Computed values

Within HSEsol, the (010) surface of LiAuP2 (space group C2/m) (4.8 Å film) is found to have a theoretical E_g^dir of 2.165 eV.

Within mBEEF, Ni₇Ta (space group #225) is found to have a density of states within about 0.4 eV of the Fermi energy of 0.781 states/eV per atom, a spin polarisation in the vicinity of the Fermi level of -64.36 % and a largest local magnetic moment (spin contribution) of 1.014 Bohr magnetons.

Within r2SCAN+SOC, a (001) slab of Ir₂ZrSi (space group #63) (3.4 Å thick) is found to have a density of states within about 0.2 eV of the Fermi energy of 1.206 states/eV per atom.

P substituting for S (site 1 of 3) in HfSnS3Se (space group Imm2) (1 in 12) was studied in SCAN (remark: doubtful), where its total spin magnetic moment of the cell equals 0.333 Bohr magnetons and its largest local magnetic moment (spin contribution) equals 0.099 Bohr magnetons.

Within r2SCAN+D3(BJ)-ATM, V(Zr)× in WZrN (space group #129) (24 atoms/cell) is found to have a density of states within about 0.4 eV of the Fermi energy of 0.745 states/eV per atom.

Within HSEsol, MoWZr₂S₈ (space group #6) is found to have a density of states within about 0.4 eV of the Fermi energy of 0.352 states/eV per atom.

Within r2SCAN meta-GGA, a (100) slab of AlPtLaSi₂ (space group #107) (13.0 Å thick) is found to have a surface energy γ of 1.05 J m-2.

As(Si) in RhV₆Si (space group #200) (1/4 substitution) was studied in r2SCAN meta-GGA, where its substitution energy equals 0.23 eV.

Within r2SCAN+SOC, Al₃CuPd₄ (space group #123) (remark: doubtful: it includes the strain energy of another functional's geometry) is found to have a formation energy of -0.76 eV per atom.

S(O) in Al₂Ca₆O (space group #12) (1/4 substitution) was studied in HSE06 hybrid DFT, where its substitution energy equals 2.26 eV.

Within r2SCAN-L, V(Rh)× in Rh₄SrP₃ (space group #123) (32 atoms/cell) is found to have a density of states within about 0.4 eV of the Fermi energy of 0.438 states/eV per atom.

Within HSE06 hybrid DFT, In(Zn) (site 2 of 2) in ordered Cd₀.₄Zn₀.₆S (space group #5) (1/9 substitution) (remark: doubtful: it includes the strain energy of another functional's geometry) is found to have a substitution energy of 1.94 eV.

The (100) surface of LaCoN3 (space group P-1) (8.1 Å film) was studied in HISS+SOC, where its theoretical E_g equals 2.02 eV.

Ir(Li) in lithium niobite (LiNbO₂) (space group #194) (12.5% Ir doping) was studied in HSE06 hybrid DFT, where its theoretical maximum gap around the Fermi energy equals 2.166 eV, its theoretical energy separation between the highest filled and lowest empty states equals 2.166 eV, its total spin magnetic moment of the cell equals 2 Bohr magnetons and its largest local magnetic moment (spin contribution) equals 1.515 Bohr magnetons.

Zn₂Al₂Au₂Sc₃ (space group #8) was studied in HISS+SOC, where its theoretical E_g equals 0.00 eV.

A (010) slab of Mo₈Ti (space group #12) (8.8 Å thick) was studied in GGA-PBEsol, where its surface energy γ equals 3.06 J m-2.

Ni₆La₈CO₁₅ (space group #12) was studied in r2SCAN meta-GGA, where its density of states within about 0.4 eV of the Fermi energy equals 0.113 states/eV per atom, its spin polarisation in the vicinity of the Fermi level equals -5.67 % and its largest local magnetic moment (spin contribution) equals 0.917 Bohr magnetons.

Within r2SCAN meta-GGA, GaKSe₂ (space group #15) (remark: doubtful) is found to have a CBM effective mass of 0.97 m_0.

Fᵢ× in ordered Mg₀.₆₂₅Zn₀.₃₇₅O (space group #22) (32 atoms/cell) was studied in MS1, where its theoretical maximum gap around the Fermi energy equals 1.718 eV and its theoretical energy separation between the highest filled and lowest empty states equals 1.718 eV.

The (100) surface of BeZnS2 (space group Pna21) (9.3 Å film) was studied in r2SCAN+D3(BJ), where its ionization potential equals 6.44 eV.

A (100) slab of Mo₂V₅ (space group #12) (9.0 Å thick) was studied in r2SCAN+SOC (remark: doubtful: it includes the strain energy of another functional's geometry), where its surface energy γ equals 3.08 J m-2.

A (100) slab of VZr₂N₂ (space group #12) (9.0 Å thick) was studied in r2SCAN meta-GGA, where its work function equals 3.88 eV.

Within PBEsol+DMFT, Cr(Mn) in manganese ditelluride (MnTe₂) (space group #63) (1/8 substitution) is found to have a largest paramagnetic-state d-shell local moment at long times of 3.282 Bohr magnetons and a maximum equal-time d-shell moment of 3.494 Bohr magnetons.

Within r2SCAN+rVV10, a (001) slab of SnHf₂ (space group #139) (19.2 Å thick) is found to have a density of states within about 0.2 eV of the Fermi energy of 0.986 states/eV per atom.